DFT results

With r2SCAN on HSE06 geometries, we obtain for an arsenic-for-nitrogen substitution complexed with a fluorine interstitial in gallium(III) nitride (GaN) (charge 0, spin 1/2, about Cs symmetry, nucleus: As with 1 F at 2.15 Å and 4 Ga at 2.30 to 2.40 Å, part of the defect and with the most spin) (remark: this charge is never the stable one) a quadrupole coupling constant e²qQ/h of ⁷⁵As of 239 MHz and an atomic spin population (Voronoi partitioning) of 0.358 electrons.
With DD-PBE0 on HSE06 geometries, we obtain for a silver-for-gallium substitution in gallium(III) arsenide (GaAs) (charge -1, spin 1/2, about C1 symmetry, nucleus: As with 3 Ga at 2.42 to 2.44 Å and 1 Ag at 2.55 Å, with the most spin) (remark: sensitive to the k-mesh; rough, as it's sensitive to the k-mesh) a quadrupole coupling constant e²qQ/h of ⁷⁵As of 26.9 MHz.